formula & symmetry & system & theory & remark & work function φ [eV] & measured \\
\hline
CoSe₂ & - & film with its surfaces parallel to the (100) planes, approximately 9 Å thick & DFT-LDA & - & 5.34 & - \\
corundum-type V2O3 & R-3c & (10-11) surface, 4.0 Å film & r²SCAN+D3(BJ) & - & 4.14 & V2O3 (R-3c): work function = 4.9 eV (photoemission spectroscopy) \\
(001) Rh₂Cr surface & Cmcm & t_film = 10.5 Å & r²SCAN-L & - & 4.90 & - \\
(311) α-Po surface & - & t_film = 11.9 Å & hybrid DFT (HSE06) & - & 4.74 & - \\
(101̄0) RhLiS₂ surface & P3̄m1 & t_film = 9.3 Å & DFT (PBEsol) & - & 5.29 & - \\
(112̄0) VTaNa₂Se₄ surface & P6̄m2 & t_film = 3.5 Å & hybrid DFT (HSE06) & - & 3.88 & - \\
Cu2Zn3 & Fdd2 & (100) surface, 8.7 Å film & DFT (r2SCAN) & - & 4.64 & - \\
(100) PdRh₈ surface & I4/mmm & t_film = 8.0 Å & hybrid DFT (HSE06) & - & 4.29 & - \\
Pt₂Fe₃ & - & film with its surfaces parallel to the (001) planes, roughly 9 Å in thickness, a {100} face of the cubic parent, outermost iron substituted with ruthenium & MVS & doubtful & 4.71 & - \\
Np2Pt2In & P4/mbm & (100) surface, 3.8 Å film & vdW-DF2 & not the ground state & 3.72 & - \\
(100) PdPtZr₆ surface & I4/mmm & t_film = 7.0 Å & HSE12s & - & 3.81 & - \\
(100) Ga₂Y₄O surface & I4/mmm & t_film = 6.7 Å & BEEF-vdW & - & 3.04 & - \\
La4SbSe2S & Imma & (110) surface, 9.1 Å film & hybrid DFT (HSE06) & - & 2.57 & - \\
(010) VNbHf₂N₄ surface & Cm & t_film = 4.7 Å & DFT (PBEsol) & - & 3.74 & - \\
(110) PdNbZr₂ surface & P4/mmm & t_film = 4.7 Å & DFT (PBEsol) & - & 3.87 & - \\
(100) Zn₂Mg₃ surface & Immm & t_film = 8.8 Å & DFT-LDA & - & 4.19 & - \\
(010) Ni₅Pt₆Si surface & Cmmm & t_film = 11.5 Å & DFT (r2SCAN) & - & 5.16 & - \\
(112̄0) Sc₄GaC₂Bi surface & P6̄m2 & t_film = 8.4 Å & DFT (r2SCAN) & - & 2.82 & - \\
Pd6Zn2B & - & (111) film, about 9 Å thick (on the ordered crystal's own axes), with Ni for the outermost Pd & HSE12s & - & 4.48 & - \\
(100) Nb₁₀Ta surface & C2/m & t_film = 16.2 Å & r²SCAN+SOC & - & 3.96 & - \\
MoO2 & - & (110) film, about 10 Å thick & hybrid DFT (HSE06) & - & 5.44 & - \\
(001) La₂Mg surface & Cmcm & t_film = 11.4 Å & HSE12s & doubtful: the cells may differ in a second way, such as a distortion that only some of them made, so their differences needn't come from the stated change & 3.14 & - \\
(112̄0) CuYP surface & P6̄m2 & t_film = 9.7 Å & DFT-LDA & - & 3.98 & - \\
(100) Al₅Co₂Hf surface & I4/mmm & t_film = 7.9 Å & DFT (r2SCAN) & - & 4.51 & - \\